At the SevenNet-0 (machine-learned potential) level, cubic inverse perovskite Ca$_3$GeO shows a bulk modulus of 58 GPa.

According to DFT-PBE, Cd$_5$HgS$_2$Se$_4$ in P3m1, no. 156 has a bulk modulus of 47 GPa.

At the SevenNet-0 (machine-learned potential) level, Rh$_3$Co$_2$Al$_5$ in C2/m, no. 12 shows a bulk modulus of 178 GPa.

At the DFT-PBEsol level, luzonite-type In$_{0.25}$Ga$_{0.75}$P (remark: doubtful) shows a bulk modulus of 90 GPa.

According to DFT-PBEsol, Zn$_3$SiGe$_2$N$_6$ in C2/m, no. 12 has a bulk modulus of 225 GPa.

According to DFT-PBE, Al$_3$P$_2$As in Imm2, no. 44 has a bulk modulus of 77 GPa.

According to DFT-PBEsol, Mg$_3$ZnCd$_2$Te$_6$ in P31m, no. 157 has a bulk modulus of 40 GPa.

According to PET-MAD-S 1.6 (machine-learned potential), Lu$_2$Sc$_2$As$_3$P in I4/mmm, no. 139 has a bulk modulus of 89 GPa.

According to DFT-PBEsol, RbKTc$_2$O$_8$ in I-4, no. 82 has a bulk modulus of 21 GPa.

According to PET-OMat-S (machine-learned potential), Fe$_4$MnCo$_2$Pt in P4/mmm, no. 123 has a bulk modulus of 194 GPa.

According to GFN1-xTB (tight binding), InGa$_2$Al$_3$P$_6$ in P31m, no. 157 has a bulk modulus of 71 GPa.

According to PET-OMat-S (machine-learned potential), Mg2Hg2ZnTe5 in Cm has a bulk modulus of 35 GPa.